crystal  space group  system  observed  theory  workfunction [eV]
SrBi2(011) surface  P21/m  -  -  r²SCAN+rVV10  4.1
SrPdCd2(170) surface  Cmcm  -  -  r2SCAN  3.0
Sc5Rh2Ga4(041) surface  Pbam  -  -  r2SCAN  3.7
MnCo5Ga4(110) surface  P4/mmm  -  -  r2SCAN  4.8
BaPdZn(10-13) surface  P63/mmc  -  -  LDA  2.9
NiRu5Al6(101) surface  Immm  spin-restricted  -  r2SCAN  4.3
Zr3C2N(10-12) surface  P-3m1  -  -  r2SCAN  3.0
B20 CoSi(110) surface  -  spin-restricted  CoSi (P213): work function 4.87 eV (polycrystal)  r2SCAN  5.1
TmPtGa5  P4/mmm  (112) surface  -  r2SCAN  4.4
Cu2Au(151) surface  Cmcm  -  -  r2SCAN  4.8
ThAuAl2(001) surface  Cmcm  -  -  r2SCAN  4.1
Co4Pt  P21/m  (102) surface  -  r²SCAN+rVV10  4.9
PdZn3(111) surface  I4/mmm  -  -  r2SCAN  4.5
B2 HoCd(210) surface  -  -  -  r2SCAN  3.5
Rh5Ga6(100) surface  Immm  -  -  r2SCAN  4.8
Tc3Pd  P63/mmc  (10-10) surface  -  r2SCAN  4.7